HSE06 ΔSCF on r²SCAN+rVV10 geometries predicts that a surface O atom (bonded to Si, and to Hf of the adsorbate; 0.2 Å below the adsorbate-free surface's top heavy atom) beside the adsorbed product of the step O-H* + HfCp(NMe2)3 → O-Hf(C5H5)(NMe2)2* + HNMe2 on OH-terminated α-cristobalite SiO2(101) bearing 4.9 single Si–OH groups per square nanometer (surface coverage 0.61 nm⁻²) (remark: its lab check passed, but had no case like this; the product may have lower forms) has an O 1s core-electron binding energy (CEBE) from the adsorbate-free substrate's vacuum level on a scale anchored to one measured line of 536.50 eV and a ΔBE(O 1s) vs. the substrate peak of -1.46 eV.